First-principles data

Within rev-vdW-DF2, adsorbed CCHCHCHCH(C)O on Ru(10-15) is found to have a shortest bond from adsorbate C to surface Ru of 2.00 Å, a shortest bond from adsorbate O to surface Ru of 1.94 Å, a longest C-C bond length within the adsorbate of 1.54 Å and a C-O bond length within the adsorbate of 1.44 Å.